First-principles data

We ran DFT-PBE on a 2D form of ZrHf2S2Se4 (isotropic in-plane strain of -1%) and found that its mean distance to the nearest neighbour is 2.605 Å, its height between the outermost atoms is 3.277 Å, its shortest distance from Hf to its first shell of neighbours is 2.534 Å and its longest distance from Hf to its first shell of neighbours is 2.696 Å.
When a 2D form of BiCl3 is calculated with DFT-PBEsol, the mean distance to the nearest neighbour is 2.720 Å, the height between the outermost atoms is 3.109 Å, the lattice constant a is 6.998 Å and the mean distance from the Bi site to its 6 nearest neighbours is 2.720 Å.
We ran DFT-PBEsol on a sheet of HfZrSb2ICl and found that its mean distance to the nearest neighbour is 2.717 Å, its height between the outermost atoms is 4.161 Å, its lattice constant a is 6.691 Å, its lattice constant b is 7.704 Å and its mean distance from the Sb site to its 3 nearest neighbours is 2.905 Å.
We ran DFT-PBE on Ti3SrBa2O9 (Cmmm) (under uniaxial strain of -3.6% in the [010] direction, other dimensions fixed) and found that its mean distance to the nearest neighbour is 2.112 Å, its shortest distance from Ba to its first shell of neighbours is 2.725 Å and its longest distance from Ba to its first shell of neighbours is 2.826 Å.
We ran DFT-PBEsol on Ni2Pt3Fe5 (P4/mmm) ((100) plane strained biaxially by -4.5%, remaining dimensions unchanged) and found that its mean distance to the nearest neighbour is 2.452 Å, its shortest distance from Ni to its first shell of neighbours is 2.387 Å and its longest distance from Ni to its first shell of neighbours is 2.631 Å.
We ran DFT-PBEsol on HgLi3 (Fm-3m) ((110) plane strained biaxially by +1.6%, remaining dimensions unchanged) and found that its mean distance to the nearest neighbour is 2.825 Å, its shortest distance from Hg to its first shell of neighbours is 2.826 Å and its longest distance from Hg to its first shell of neighbours is 2.854 Å.
We ran DFT-PBEsol on Ni2PtGeSi2 (Pm) (at the lattice parameters of CoNi2GeSi2) and found that its mean distance to the nearest neighbour is 2.323 Å and its mean distance from the Pt site to its first shell of neighbours is 2.515 Å.
We ran DFT-r2SCAN on hcp Y (under uniaxial strain of +1.5% in the [11-20] direction, other dimensions fixed) and found that its mean distance to the nearest neighbour is 3.566 Å, its shortest distance from Y to its first shell of neighbours is 3.566 Å and its longest distance from Y to its first shell of neighbours is 3.740 Å.
We ran DFT-r2SCAN on Na3AsSe3 (R3c) (at the lattice parameters of Ag3AsSe3) and found that its mean distance to the nearest neighbour is 2.590 Å and its mean distance from the Na site to its 3 nearest neighbours is 2.893 Å.
When Al4In2PAs5 (P3m1) (+3.6% shear, axes [1-100] and [11-20]) is calculated with DFT-PBEsol, the mean distance to the nearest neighbour is 2.646 Å, the shortest distance from Al to its first shell of neighbours is 2.557 Å and the longest distance from Al to its first shell of neighbours is 3.241 Å.
We ran DFT-PBE on ordered Ba0.5Ca0.5TiO3 (P4mm) (under uniaxial strain of +2% in the [110] direction, other dimensions fixed) and found that its mean distance to the nearest neighbour is 2.039 Å, its shortest distance from Ca to its first shell of neighbours is 2.481 Å and its longest distance from Ca to its first shell of neighbours is 2.846 Å.
We ran DFT-PBE on Nb3Ru2C2N3 (Amm2) (at the lattice parameters of Ta2Nb3C2N3) and found that its mean distance to the nearest neighbour is 2.227 Å and its mean distance from the Ru site to its 6 nearest neighbours is 2.237 Å.
When Pb3CdS4 (R-3m) (on the lattice of Pb3CdSe4) is calculated with DFT-PBEsol, the mean distance to the nearest neighbour is 2.968 Å and the mean distance from the S site to its 6 nearest neighbours is 2.995 Å.
When Ta2LuYO8 (P2) (under uniaxial strain of +3% in the [100] direction, other dimensions fixed) is calculated with DFT-PBE, the mean distance to the nearest neighbour is 1.999 Å, the shortest distance from O to its first shell of neighbours is 1.900 Å and the longest distance from O to its first shell of neighbours is 2.281 Å.
When a 2D form of GaS (in-plane uniaxial ε = -0.5%, ⊥ shortest lattice translation) is calculated with DFT-PBE, the mean distance to the nearest neighbour is 2.367 Å, the height between the outermost atoms is 4.678 Å, the shortest distance from Ga to its first shell of neighbours is 2.367 Å, the longest distance from Ga to its first shell of neighbours is 2.479 Å and the transverse strain in the plane is 0.114 %.
We ran PBE+D3(BJ) on WS2 (P63/mmc) (+2.4% uniaxial strain along [11-20], other dimensions held) and found that its mean distance to the nearest neighbour is 2.405 Å, its shortest distance from W to its first shell of neighbours is 2.405 Å and its longest distance from W to its first shell of neighbours is 2.421 Å.
When HgPCl (Cm) (on the lattice of HgPBr) is calculated with PBE+D3(BJ), the mean distance to the nearest neighbour is 2.269 Å and the mean distance from the Cl site to its first shell of neighbours is 2.130 Å.
We ran DFT-PBEsol on Ni3Co4Fe7 (Pm) (+1.5% shear, axes [001] and [010]) and found that its mean distance to the nearest neighbour is 2.450 Å, its shortest distance from Ni to its first shell of neighbours is 2.452 Å and its longest distance from Ni to its first shell of neighbours is 2.513 Å.
We ran DFT-r2SCAN on AlCuCoHf (Pmm2) (at the lattice parameters of TiCoCuAl) and found that its mean distance to the nearest neighbour is 2.379 Å and its mean distance from the Hf site to its 12 nearest neighbours is 2.686 Å.
We ran DFT (LDA) on a sheet of BiSbTe3 (+3% biaxial strain in its plane) and found that its mean distance to the nearest neighbour is 3.051 Å, its height between the outermost atoms is 7.168 Å, its shortest distance from Bi to its first shell of neighbours is 3.046 Å and its longest distance from Bi to its first shell of neighbours is 3.223 Å.
We ran DFT-PBEsol on MgGaAlO4 (R3m) ((11-20) plane strained biaxially by +2.4%, remaining dimensions unchanged) and found that its mean distance to the nearest neighbour is 1.956 Å, its shortest distance from O to its first shell of neighbours is 1.838 Å and its longest distance from O to its first shell of neighbours is 2.116 Å.
When ordered Sn0.5Ge0.5S0.25Se0.75 (Pm) (+5.4% shear, axes [010] and [001]) is calculated with rev-vdW-DF2, the mean distance to the nearest neighbour is 2.636 Å, the shortest distance from Se to its first shell of neighbours is 2.574 Å and the longest distance from Se to its first shell of neighbours is 2.805 Å.
When ordered NaTa0.5Nb0.5O3 (P4/mmm) ((001) plane strained biaxially by -4.5%, remaining dimensions unchanged) is calculated with DFT-PBEsol, the mean distance to the nearest neighbour is 2.056 Å, the shortest distance from Na to its first shell of neighbours is 2.663 Å and the longest distance from Na to its first shell of neighbours is 2.741 Å.
When a sheet of GeSSe is calculated with DFT (LDA), the mean distance to the nearest neighbour is 2.446 Å, the height between the outermost atoms is 2.903 Å, the lattice constant a is 3.444 Å and the mean distance from the Ge site to its 6 nearest neighbours is 2.463 Å.
We ran DFT-PBEsol on CuCoAl2 (P4/mmm) (at the lattice parameters of Ti2CoCu) and found that its mean distance to the nearest neighbour is 2.552 Å and its mean distance from the Al site to its 14 nearest neighbours is 2.759 Å.
We ran DFT (LDA) on Al3PAs2 (I-4m2) (at the lattice parameters of Ga3PAs2) and found that its mean distance to the nearest neighbour is 2.389 Å and its mean distance from the Al site to its 4 nearest neighbours is 2.398 Å.
When a sheet of MoSTe (+2% biaxial strain in its plane) is calculated with DFT-PBE, the mean distance to the nearest neighbour is 2.547 Å, the height between the outermost atoms is 3.329 Å, the shortest distance from Mo to its first shell of neighbours is 2.456 Å and the longest distance from Mo to its first shell of neighbours is 2.731 Å.
When a 2D form of YTeI (at the lattice parameters of BiTeI) is calculated with DFT-PBEsol, the mean distance to the nearest neighbour is 3.023 Å, the height between the outermost atoms is 3.522 Å and the mean distance from the Y site to its 6 nearest neighbours is 3.060 Å.
We ran DFT-PBEsol on ordered Ge0.2Si0.8C (R3m) (at the lattice parameters of SnSi4C5) and found that its mean distance to the nearest neighbour is 1.940 Å and its mean distance from the Ge site to its 4 nearest neighbours is 1.987 Å.
When Ir2CoNi5Si8 (Pm) (+4.5% biaxial strain in the (001) plane, other dimensions held) is calculated with DFT-PBE, the mean distance to the nearest neighbour is 2.359 Å, the shortest distance from Si to its first shell of neighbours is 2.322 Å and the longest distance from Si to its first shell of neighbours is 2.875 Å.
When WHfO5 (Pmn2_1) (at the lattice parameters of TiWO5) is calculated with DFT-PBE, the mean distance to the nearest neighbour is 1.869 Å and the mean distance from the Hf site to its first shell of neighbours is 1.964 Å.
We ran DFT-PBE on ordered Sn0.1Si0.4Ge0.5 (Cm) ((010) plane strained biaxially by +3.6%, remaining dimensions unchanged) and found that its mean distance to the nearest neighbour is 2.506 Å, its shortest distance from Ge to its first shell of neighbours is 2.482 Å and its longest distance from Ge to its first shell of neighbours is 2.735 Å.